{"compound": "Ag2MnGeS4", "space_group": "I-4", "system": "(110) surface, ending in half a plane of AgMn over S", "method": "DFT-r2SCAN", "outer atoms move out from slab middle (Ag) [Å]": -0.94, "outer atoms move out from slab middle (Mn) [Å]": -1.52}
{"compound": "Nb3Te", "space_group": "Pm-3n", "system": "(111) surface, ending in half a plane of Nb over Te", "method": "DFT-r2SCAN", "outer atoms move out from slab middle (Nb) [Å]": -0.23}
{"compound": "Ca2Sb2O2Se3(100) surface", "space_group": "No. 12", "system": "terminated by a half layer of Se over Ca", "method": "DFT-r2SCAN", "outer atoms move out from slab middle (Se) [Å]": 0.24}
{"compound": "FeSiB", "space_group": "C2/m", "system": "(001) surface, ending in Si over Fe", "method": "DFT-r2SCAN", "outer atoms move out from slab middle (Si) [Å]": -0.04}
{"compound": "C2H6O6P2Pu(100) surface", "space_group": "No. 14", "system": "terminated by H over 2 H", "method": "r²SCAN+rVV10", "outer atoms move out from slab middle (H) [Å]": 0.03}
{"compound": "bismuth tungstate (Bi2WO6)", "space_group": "No. 12", "system": "(010)-oriented surface, terminated by Bi2WO6 over Bi2WO6", "method": "DFT-r2SCAN", "outer atoms move out from slab middle (W) [Å]": -0.15}
{"compound": "Sr3Ge2B6O16(001) surface", "space_group": "No. 2", "system": "terminated by a half layer of O over GeO, a half layer of O and BO", "method": "DFT-r2SCAN", "outer atoms move out from slab middle (O) [Å]": -0.26}
{"compound": "ZnSeO4·H2O", "space_group": "C2/c", "system": "(010) surface, ending in half a plane of Zn over 2 O", "method": "DFT-r2SCAN", "outer atoms move out from slab middle (Zn) [Å]": -1.43}
{"compound": "Tm6ReO12", "space_group": "R-3", "system": "(0001) surface, ending in 3 O over 3 O and 3 Tm", "method": "DFT-r2SCAN", "outer atoms move out from slab middle (O) [Å]": -0.06}
{"compound": "SmMnSi2", "space_group": "Cmcm", "system": "(150) surface, ending in Mn over 2 Si", "method": "DFT-r2SCAN", "outer atoms move out from slab middle (Mn) [Å]": -0.16}
{"compound": "TbCo2In", "space_group": "Pmma", "system": "(100) surface, ending in half a plane of Co over TbCoIn", "method": "DFT-r2SCAN", "outer atoms move out from slab middle (Co) [Å]": -0.21}
{"compound": "monoclinic FeNbO4", "space_group": "P2/c", "system": "(010) surface, ending in 2 O over Fe", "method": "r²SCAN+U", "outer atoms move out from slab middle (O) [Å]": 0.00}
{"compound": "tungsten tetraboride (WB4)", "space_group": "No. 194", "system": "(10-11)-oriented surface, terminated by B over 2 B", "method": "DFT-r2SCAN", "outer atoms move out from slab middle (B) [Å]": -0.51}
{"compound": "Sn2Ta(011) surface", "space_group": "No. 70", "system": "terminated by Sn over Ta", "method": "DFT-r2SCAN", "outer atoms move out from slab middle (Sn) [Å]": 0.08}
{"compound": "orthorhombic iron(II) disulfide(101) surface", "system": "terminated by S over Fe", "method": "DFT-r2SCAN", "outer atoms move out from slab middle (S) [Å]": -0.07}
{"compound": "Y5Co5Ga", "space_group": "Cmcm", "system": "(001) surface, ending in half a plane of Ga over Co", "method": "DFT-r2SCAN", "outer atoms move out from slab middle (Ga) [Å]": -0.20}